Task: estimate the r2SCAN+rVV10 result for substitutional Lu on the Ta site (Lu(Ta)) (6-fold site) in ε-TaN (space group No. 189) (1-in-18 replacement).
Answer: average DOS within approximately ±0.4 eV of the Fermi level 0.122 states/eV per atom

Q: What does HSEsol give for the neutral Au self-interstitial (Au(i)) in Pd11Au4In9 (space group No. 65) (48-atom host supercell)?
A: The average DOS within approximately ±0.4 eV of the Fermi level is 0.275 states/eV per atom.

Task: estimate the BLYP result for Hf4Ir3Zn (space group No. 139).
Answer: average DOS within approximately ±0.4 eV of the Fermi level 0.590 states/eV per atom

Task: estimate the r2SCAN+SOC result for a neutral Rh antisite on the Au site (Rh(Au)) in NbRhAu (space group No. 107) (27-atom host supercell).
Answer: average DOS within approximately ±0.4 eV of the Fermi level 0.546 states/eV per atom

Task: estimate the r2SCAN+D3(BJ) result for V4AlS8 (space group No. 216).
Answer: average DOS within approximately ±0.4 eV of the Fermi level 0.641 states/eV per atom

Task: estimate the SOGGA11 result for substitutional Ni on the Pt site (Ni(Pt)) (site 2 of 4) in Sc2NbPt9 (space group No. 123) (1-in-18 replacement).
Answer: average DOS within approximately ±0.4 eV of the Fermi level 0.445 states/eV per atom

Task: estimate the MS-B86bl result for Sc2InC (space group No. 166).
Answer: average DOS within approximately ±0.4 eV of the Fermi level 0.473 states/eV per atom

Q: What does HSE06 give for Cd substituting for Cu in Cu2GeTe3 (space group Imm2) (10% Cd)?
A: The average DOS within approximately ±0.4 eV of the Fermi level is 0.110 states/eV per atom.

Task: estimate the HSE06 result for substitutional Mo on the W site (Mo(W)) in inverse trirutile WV2O6 (1-in-4 replacement).
Answer: average DOS within approximately ±0.4 eV of the Fermi level 0.079 states/eV per atom, near-EF spin polarization 100 %, M_tot per cell 16 Bohr magnetons and max. atomic spin moment ms 1.613 Bohr magnetons

Task: estimate the optB88-vdW result for Ba3TaSn2O9 (space group P2/m) (remark: doubtful: the average over energy may be far from the value at the Fermi level itself, and can even change the other way).
Answer: average DOS within approximately ±0.4 eV of the Fermi level 0.112 states/eV per atom

Task: estimate the r2SCAN+SOC result for the neutral Sc self-interstitial (Sc(i)) in ScIn2S4 (space group No. 74) (28-atom host supercell).
Answer: average DOS within approximately ±0.4 eV of the Fermi level 0.225 states/eV per atom

Task: estimate the r2SCAN result for a neutral La-on-Pd antisite in LaPdZnGe2 (space group I-4m2) (25-atom cell) (remark: doubtful: the average over energy may be far from the value at the Fermi level itself, and can even change the other way).
Answer: average DOS within approximately ±0.4 eV of the Fermi level 0.319 states/eV per atom

Task: estimate the HSE06 result for CaPtCuGa2 (space group No. 119).
Answer: average DOS within approximately ±0.4 eV of the Fermi level 0.385 states/eV per atom

Task: estimate the HSE06 result for a neutral vacant C site (Va(C)) (site 1 of 4) in ordered Ge1.75Si0.25C (space group No. 156) (36-atom host supercell).
Answer: average DOS within approximately ±0.4 eV of the Fermi level 0.117 states/eV per atom

Q: What does rVV10 give for CoSe (space group No. 164)?
A: The average DOS within approximately ±0.4 eV of the Fermi level is 1.063 states/eV per atom.

Q: What does vdW-DF3-opt1 give for L12 TiPt3 (space group Pm-3m)?
A: The average DOS within approximately ±0.4 eV of the Fermi level is 0.793 states/eV per atom.